{"formula": "Ag7Al3", "sg": "P-1", "case": "Sn substituting for Al (next to 12 Ag), 1 in 9", "xc": "vdW-DF2", "remark": "doubtful", "N(E) within ~0.4 eV of EF [states/eV per atom]": 0.277}
{"formula": "tetragonal Ag1 Hf1 Ta1", "sg": "#129", "case": "(101) facet, 12.8 Å thick", "xc": "MS-PBEl", "work function Φ [eV]": 3.87}
{"formula": "ReB2-type ruthenium diboride", "case": "(10-10) facet, 7.5 Å thick", "xc": "DFT-LDA", "remark": "doubtful", "N(E) within ~0.2 eV of EF [states/eV per atom]": 0.310}
{"formula": "orthorhombic Ag2 Cu1 Mg1 Sc4", "sg": "#38", "xc": "PET-OMat-S (machine-learned potential)", "mean atomic volume [A^3/atom]": 20.1}
{"formula": "monoclinic Be4 C3 N8 Si1", "sg": "#5", "xc": "GGA-PBEsol", "E_form [eV per atom]": -0.70}
{"formula": "trigonal Al2 Ga1 P3", "sg": "#157", "case": "(10-10) facet, 5.8 Å thick", "xc": "GGA-PBEsol", "conduction band minimum below the vacuum level [eV]": 4.59}
{"formula": "tetragonal Pb4 Sn1 Te5", "sg": "#139", "case": "(100) facet, 6.8 Å thick", "xc": "DFT-LDA", "calculated VBM–CBM gap [eV]": 0.00, "expt.": "Pb0.8Sn0.2Te (alloy, Fm-3m): band gap = 0.21 eV (300 K, p-type, electrolyte contact, near-surface region, capacitance-voltage extrapolation)"}
{"formula": "tetragonal Ba1 Co1 Mn1 P2", "sg": "#119", "case": "(100) facet, 3.8 Å thick", "xc": "r2SCAN+rVV10", "remark": "doubtful: it includes the strain energy of another functional's geometry", "surface formation energy [J/m2]": 1.15}
{"formula": "monoclinic Ga2 Nb1 V2", "sg": "#12", "case": "neutral Nb vacancy, 30-site supercell", "xc": "HISS", "N(E) within ~0.4 eV of EF [states/eV per atom]": 0.389}
{"formula": "rhombohedral Ba2 La1 O6 Ta1", "sg": "#148", "case": "Sr atom occupying a Ta lattice site, 1 out of 4", "xc": "r2SCAN+D3(BJ)-ATM", "total magnetization of the cell [μ_B]": 3, "maximum local spin moment [μ_B]": 0.415}
{"formula": "V2Ta3Nb2C7", "sg": "R3m", "case": "O substituting for C (site 3 of 7), 14.3% O", "xc": "GGA-PBEsol", "N(E) within ~0.4 eV of EF [states/eV per atom]": 0.471}
{"formula": "monoclinic ordered Sr0.5Ca0.5UO4", "sg": "#10", "xc": "HSE", "calculated maximum gap around the Fermi energy [eV]": 3.661, "calculated electronic gap between occupied and empty levels [eV]": 3.661}